At the PBE level, CrTiCN (space group R3m, rhombohedral) (remark: not the ground state) shows a net magnetic moment of 0.49 μB/atom.